{"formula": "rutile (titanium dioxide)", "case": "manganese-on-titanium substitution (MnTi), charge -2, spin 5/2, about D2h symmetry", "xc": "DD-PBE0 on HSE06 geometries", "net spin on all the Mn atoms [electrons]": 4.42, "net spin on all the O atoms [electrons]": 0.22, "net spin on all the Ti atoms [electrons]": 0.36}